| crystal | theory | reactant Mo-F distance to the leaving group [Å] | sum of Wiberg-Mayer bond orders to the leaving ligand | relaxed bond force constant k_relaxed for the bond that dissociates [N/m] | net Bader charge on the leaving group in the reactant [e] | electronic dissociation energy to unrelaxed fragments [kJ/mol] |
|---|---|---|---|---|---|---|
| gas-phase reaction MoF3Cl2 → MoF2Cl2 + F | PBE0-D3(BJ) | 1.871 | 0.72 | 403 | -0.61 | 407 |